DFT results

crystal	system	theory	remark	transition-state energy referenced to the reactants at infinite separation [eV]	inhibitor-induced shift in transition-state energy (inhibited minus uninhibited surface, each at its best site) [eV]	ΔE, separated reactants → adsorbed products [eV]
clean Ru(10-10)	reaction Ru(EtCp)2 → C14H17Ru* + H* (by C-H scission; Ru(EtCp)2 = bis(ethylcyclopentadienyl)ruthenium) at a full inhibitor layer of (dimethylamino)trimethylsilane (bound by SiMe3(NMe2) → SiC5H14N* + ½ H2; 2.2 per nm²), less one molecule per cell,, 0.92 nm² cell	rev-vdW-DF2//r2SCAN+rVV10	not checked against measurements; its electronic state is in doubt; r2SCAN+rVV10's magnetism here may be an artefact	-0.40	2.87	-1.38